DFT results

Task: estimate the r2SCAN result for CeMnO₃ (space group Pnma).
Answer: volume per atom 12.1 Å³/atom

Q: What does PBE give for CuMn₂O₄ (space group Fd-3m)?
A: The maximum on-site magnetic moment is 2.13 μB, the μ_0M_s is 0.83 T, the absolute DOS spin polarization at EF is 91 % and the magnetic energy difference ΔE = E_other − EFM (lowest-energy other order) is 22 meV per magnetic atom.

Task: estimate the r2SCAN result for Lu₃Pt₃AlSi₂ (space group P-62m).
Answer: volume per atom 17.6 Å³/atom

Task: estimate the r²SCAN+U result for NaCaFeF₆ (space group P312).
Answer: maximum on-site magnetic moment 4.13 μB, μ_0M_s 0.00 T and magnetic energy difference ΔE = E_other − EFM (lowest-energy other order) -1 meV per magnetic atom